Calculated properties

Crystal, Theory, Remark, Activation enthalpy at 298 K relative to the separated reactants on the singlet surface [kJ mol⁻¹]
gas-phase reaction of NbCl5 with CH3C(O)OH to form Nb(CH3C(O)O)Cl4 by proton transfer and HCl elimination, ωB97M-V//ωB97X-D3(BJ), this method missed its lab check on activation energies, -10.4